First-principles data

When SnY4Se2S (No. 74) is calculated with r2SCAN+rVV10, the barycentre of the filled part of the Se 4p band referenced to the Fermi energy is -4.91 eV, the S 3p orbital occupancy per atom is 4.7 and the barycentre of the filled part of the S 3p band referenced to the Fermi energy is -5.24 eV.
When SnCdSbAs (No. 24) is calculated with r2SCAN+rVV10, the barycentre of the filled part of the As 4p band referenced to the Fermi energy is -2.79 eV.
When Bi2In2Ba2Sb (No. 12) is calculated with r2SCAN+rVV10, the barycentre of the filled part of the Bi 6s band referenced to the Fermi energy is -10.64 eV, the Bi 6p orbital occupancy per atom is 3.7, the barycentre of the filled part of the Bi 6p band referenced to the Fermi energy is -2.04 eV, the Sb 5s orbital occupancy per atom is 1.6, the barycentre of the filled part of the Sb 5s band referenced to the Fermi energy is -8.94 eV and the Sb 5p orbital occupancy per atom is 4.3.
When Mn2TlNaI8 (No. 147) is calculated with r2SCAN+U+rVV10, the barycentre of the filled part of the I 5p band referenced to the Fermi energy is -1.51 eV.
When PaHg2Cl5 (No. 139) is calculated with r2SCAN+rVV10, the barycentre of the filled part of the Cl 3p band referenced to the Fermi energy is -3.95 eV.
When AuTlS2 (No. 127) is calculated with r2SCAN+rVV10, the barycentre of the filled part of the S 3p band referenced to the Fermi energy is -3.43 eV.
We ran r2SCAN+rVV10 on BiY4As3 (No. 194) and found that its barycentre of the filled part of the As 4s band referenced to the Fermi energy is -10.72 eV, its As 4p orbital occupancy per atom is 4.0 and its barycentre of the filled part of the As 4p band referenced to the Fermi energy is -2.66 eV.
We ran r2SCAN+rVV10 on Hf4SiTe5 (C2/m) and found that its barycentre of the filled part of the Te 5p band referenced to the Fermi energy is -3.04 eV.
When URhKS3 (No. 63) is calculated with DFT (r2SCAN), the barycentre of the filled part of the U 5f band referenced to the Fermi energy is -1.11 eV, the S 3p orbital occupancy per atom is 4.4 and the barycentre of the filled part of the S 3p band referenced to the Fermi energy is -3.65 eV.
When In2PdBiS6 (No. 11) is calculated with r2SCAN+rVV10, the barycentre of the filled part of the In 5s band referenced to the Fermi energy is -6.26 eV, the In 5p orbital occupancy per atom is 1.6, the S 3p orbital occupancy per atom is 4.6 and the barycentre of the filled part of the S 3p band referenced to the Fermi energy is -2.67 eV.
When AgNdAs2 (No. 62) is calculated with DFT (r2SCAN), the barycentre of the filled part of the As 4p band referenced to the Fermi energy is -2.76 eV.
When V3SnS6 (No. 182) is calculated with DFT (r2SCAN), the barycentre of the filled part of the S 3p band referenced to the Fermi energy is -3.77 eV.